First-principles data

* germanium monotelluride (GeTe) in R-3m, No. 166: r2SCAN+rVV10 plasma energy ħω_p 0.54 eV, v_F,rms 3.02 ×10⁵ m/s, ρ_0 × λ 559 ×10⁻¹⁶ Ω m², plasma frequency along the direction where it is lowest 0.39 eV, maximum Drude plasma frequency 0.59 eV, product of bulk resistivity and mean free path (ρ_0λ) along the optimal axis 479 ×10⁻¹⁶ Ω m²